According to HSE06 on r2SCAN+rVV10 geometries, bilayer MoSSe with the Se–Se interface (S–Mo–Se/Se–Mo–S) and AbA BcB stacking (at -4% biaxial strain, sites lettered from the bottom, anions in capitals) (remark: not checked against measurements) has a VBM at K relative to the vacuum level above of -6.324 eV, a projected weight of the highest-energy valence band state on layer 1 from the bottom of 0.00 %, a projected weight of the highest-energy valence band state on layer 2 from the bottom of 100 %, a conduction-band minimum (CBM) located 0.56 of the way from Γ to K, measured from the upper-surface vacuum level of -4.468 eV, a layer 1 contribution to the CBM (layers counted from the bottom) of 54 % and a layer 2 contribution to the CBM (layers counted from the bottom) of 46 %. At the LDA level, an α-In2Se3-type monolayer of AlInSe3 (Se-Al-Se-In-Se from the bottom) (relaxed from a polar start, fourfold metal below and sixfold above) (remark: not checked against measurements; another form is lower than the polar one) shows an absolute VBM position (referenced to the vacuum above) of -6.311 eV and an E_CBM − E_vac (top side) of -5.328 eV. According to rev-vdW-DF2 with spin-orbit coupling, a bilayer of MoSiGeN4 (N-Si-N-Mo-N-Ge-N from the bottom) on WSi2N4 in AbBcBbA BaAcAaB stacking (sites lettered from the bottom, anions in capitals, strained to a common lattice) (remark: not checked against measurements) has a VBM at Γ relative to the vacuum level above of -5.848 eV, a projected weight of the highest-energy valence band state on layer 1 from the bottom of 94 %, a projected weight of the highest-energy valence band state on layer 2 from the bottom of 6 %, a K-point conduction-band minimum (CBM) measured from the upper-surface vacuum level of -4.526 eV, a layer 1 contribution to the CBM (layers counted from the bottom) of 0.00 % and a layer 2 contribution to the CBM (layers counted from the bottom) of 100 %. According to r2SCAN+rVV10, parallel-stacked bilayer MgCl2 (AbC AbC) (sites lettered from the bottom, anions in capitals) (remark: not checked against measurements) has a valence band edge vs. the vacuum level above the top surface (at 0.21 of the way along Γ→K) of -8.565 eV, a projected weight of the highest-energy valence band state on layer 1 from the bottom of 50 % and a projected weight of the highest-energy valence band state on layer 2 from the bottom of 50 %. According to optB86b-vdW, an AbbA BccB-stacked parallel GaSe bilayer (under a vertical pressure of 1 GPa, sites lettered from the bottom, anions in capitals) (remark: not checked against measurements) has an absolute VBM position (referenced to the vacuum above) of -5.575 eV and an E_CBM − E_vac (top side) of -4.198 eV. According to r2SCAN+rVV10, a 6-layer stack of WS2 in AbA BcB AbA BcB CaC BcB stacking (sites lettered from the bottom, anions in capitals) (remark: not checked against measurements) has a VBM at Γ relative to the vacuum level above of -5.305 eV, a projected weight of the highest-energy valence band state on layer 1 from the bottom of 1 %, a projected weight of the highest-energy valence band state on layer 2 from the bottom of 8 %, a projected weight of the highest-energy valence band state on layer 3 from the bottom of 18 %, a projected weight of the highest-energy valence band state on layer 4 from the bottom of 33 % and a projected weight of the highest-energy valence band state on layer 5 from the bottom of 32 %. According to rev-vdW-DF2 with spin-orbit coupling, SnSSe/SnS2 heterobilayer (top/bottom) in AbC/BaC stacking, upper layer S-Sn-Se bottom to top (sites lettered from the bottom, anions in capitals, strained to a common lattice) (remark: not checked against measurements) has a VBM at Γ relative to the vacuum level above of -5.896 eV, a projected weight of the highest-energy valence band state on layer 1 from the bottom of 0.00 %, a projected weight of the highest-energy valence band state on layer 2 from the bottom of 100 %, a M-point conduction-band minimum (CBM) measured from the upper-surface vacuum level of -5.277 eV, a layer 1 contribution to the CBM (layers counted from the bottom) of 53 % and a layer 2 contribution to the CBM (layers counted from the bottom) of 47 %. According to r2SCAN+rVV10, a bilayer of boron phosphide on WSSe (S-W-Se from the bottom) in AbA Cb stacking (sites lettered from the bottom, anions in capitals, strained to a common lattice) (remark: not checked against measurements) has a VBM at K relative to the vacuum level above of -5.058 eV, a projected weight of the highest-energy valence band state on layer 1 from the bottom of 83 %, a projected weight of the highest-energy valence band state on layer 2 from the bottom of 17 %, a K-point conduction-band minimum (CBM) measured from the upper-surface vacuum level of -4.276 eV, a layer 1 contribution to the CBM (layers counted from the bottom) of 2 % and a layer 2 contribution to the CBM (layers counted from the bottom) of 98 %.